{"formula": "gas-phase oxidative addition MoCp(CO)(NO) + SiH2Cl2 → Mo(SiH2Cl)CpCl(CO)(NO)", "xc": "ωB97X-D3(BJ) (ωB97X-V for some structures)", "entropy of activation at 298 K and 1 bar (singlet pathway, from separated reactants) [J/(mol K)]": -193.5, "ZPE correction to the singlet barrier height measured from the isolated reactants [kJ/mol]": 4.9}
{"formula": "aqueous species RuO₂F(OH)₂⁻", "case": "trigonal-bipyramidal geometry, singlet state", "xc": "ωB97M-V/SMD//B3LYP-D4 with no outer waters", "remark": "a closed shell was kept, though an open one is lower", "IAO charge on Ru [e]": 1.87, "IAO charge on the F ligand [e]": -0.74, "IAO atomic charge averaged over the oxo O atoms [e]": -0.62, "mean IAO charge of the hydroxo ligands [e]": -0.45, "net atomic charge of the most positive H from IAO population analysis [e]": 0.402}
{"formula": "gaseous PdI2⁻", "case": "doublet, anion of: palladium diiodide", "xc": "ωB97X-D3(BJ)", "centre-to-ligand Pd–I distance [Å]": 2.608, "θ_I-Pd-I [deg]": 180}
{"formula": "vacancy-compensated Y-doped HfO₂ (monoclinic, P21/c) with 6.25% Y on cation sites and 1.56% vacancies on O sites", "case": "in-plane lattice fixed to the polar phase's (001) plane at +3% biaxial strain, most stable orientation of this phase, one Hf₃₀Y₂O₆₃ special quasirandom structure", "xc": "DFT (r2SCAN)", "remark": "not checked against measurements", "mean strain-clamped static permittivity, electronic plus ionic": 18.1, "static permittivity normal to the film at fixed strain, with its long axis in the film's plane and its twofold axis in the film's plane": 19.7, "direction-averaged optical permittivity": 4.47, "smallest principal component of the clamped static dielectric tensor": 15.6, "intermediate principal value of the clamped static dielectric tensor": 18.9, "highest principal static relative permittivity at constant strain": 19.8}
{"formula": "amorphous InGaZnO₄ generated with a cooling rate of 270 K/ps", "case": "O atom (bonded to 1 In, 1 Ga and 1 Zn; to 2 In, 1 Ga and 1 Zn without the defect; 3.05 Å from the defect) at interstitial H (charge -1; as a hydroxyl; nearest metals Ga at 2.2 Å, In at 2.6 Å, In at 2.6 Å, Zn at 2.9 Å and In at 3.4 Å)", "xc": "DFT (r2SCAN)", "remark": "not checked against measurements; a learned potential made the glass; it may ionize in a larger cell; metals trap two of the electrons, and in HSE06 such forms are almost never as stable as charge +1; without the cell's charged background, about 0.2 eV higher per unit of positive charge; with the core hole its sign may differ", "initial-state O 1s core-level shift (CLS) from the mean O binding energy in the defect-free film [eV]": -0.27, "initial-state O 1s core-level binding energy shift relative to the same atom in the defect-free structure [eV]": -0.77}
{"formula": "the gas-phase dissociative ionization e⁻ + Hf(SiCl3)Cl3 → HfCl3⁺ + SiCl3 + 2 e⁻", "xc": "PBE0-D3(BJ)//ωB97X-D3(BJ)", "remark": "not checked against measurements", "thermochemical reaction threshold ΔE(0 K) [eV]": 10.47}
{"formula": "H_i close to the Si(001)–Si₄O₅N₂ boundary", "case": "2.4 Å into the Si from interface 1, bonded to 2 Si at charge +1, bonded to 1 Si at charge -1, Fermi level at the VBM of Si, against H2 molecules", "xc": "HISS", "remark": "one site in one model; not checked against measurements", "E^f (q = 0) [eV]": 1.67}
{"formula": "amorphous Ta2O5 with 4.7 OH per nm²", "case": "reaction O-H* + Hf(MeCp)2Me(OMe) → O-Hf(MeCp)2(OMe)* + CH4 (Hf(MeCp)2Me(OMe) = methoxo(methyl)bis(methylcyclopentadienyl)hafnium), 1.27 nm² cell, gas at 10 Pa", "xc": "transition-state theory on HSE06-D3(BJ)//r2SCAN+rVV10", "remark": "r2SCAN+rVV10 missed its lab check on sticking probabilities; one patch of a glass that a learned potential made; the adsorbed molecule has a nearly broken bond; the slab has a lower form", "lg(r_net / s⁻¹) per site, competing pathways excluded, T = 150 °C": 4.1, "lg(r_net / s⁻¹) per site, competing pathways excluded, T = 250 °C": 4.1, "lg(r_net / s⁻¹) per site, competing pathways excluded, T = 350 °C": 4.0, "lg(r_net / s⁻¹) per site, competing pathways excluded, T = 450 °C": 3.8}